Compound; Case; Functional; Remark; Highest phonon wavenumber at q = 0 (without LO–TO splitting) [cm-1]
WC-type NNb; lattice parameters set to WN values; PBE; without LO-TO splitting; 561